r2SCAN predicts that Ba₂Ni₃Pd₁₂Ag₂ (space group #166) (nonmagnetic calculation) has a shear modulus of 42 GPa and a Young's modulus of 113 GPa.
r2SCAN predicts that SrEuCu₄O₄ (space group #119) has a shear modulus of 29 GPa and a Young's modulus of 77 GPa.
r2SCAN predicts that Ta₂Ru (space group #139) has a shear modulus of 82 GPa and a Young's modulus of 222 GPa.
r2SCAN+rVV10 gives Bi₃O₄Cl (space group #123) a shear modulus of 37 GPa and a Young's modulus of 96 GPa.
r2SCAN+rVV10 predicts that TlSnSbSe3 (space group P3m1) has a shear modulus of 24 GPa and a Young's modulus of 61 GPa.
r2SCAN predicts that MgNi₂ (space group #194) has a shear modulus of 64 GPa and a Young's modulus of 166 GPa.
r2SCAN predicts that MgIr2Pt2Zn3 (space group P4/mmm) has a shear modulus of 77 GPa and a Young's modulus of 205 GPa.
r2SCAN gives Tl4U3O11 (space group C2/m) (no spin) a shear modulus of 14 GPa and a Young's modulus of 37 GPa.
PBE gives DyAu₆In (space group #25) (nonmagnetic calculation) a shear modulus of 18 GPa and a Young's modulus of 52 GPa.
r2SCAN gives CrHf2CN2 (space group P-3m1) a shear modulus of 191 GPa and a Young's modulus of 458 GPa.
r2SCAN+U predicts that Mn3SiO8 (space group P2) has a shear modulus of 163.7 GPa and a Young's modulus of 404 GPa.
r2SCAN predicts that NiPd₂Bi₂ (space group #187) has a shear modulus of 24 GPa and a Young's modulus of 67 GPa.